DFT results

| Compound | Space group | System | Functional | Result |
|---|---|---|---|---|
| AgZnCdGaTe4 | Pm | - | GGA-PBEsol | formation energy -0.3 eV per atom |
| MnGaSn intermetallic | - | (001) film, approximately 12 Å thick | LDA | density of states within about 0.2 eV of the Fermi level 0.903 states/eV per atom; spin polarisation near the Fermi level -9.56 %; largest spin moment on one atom 2.038 μB |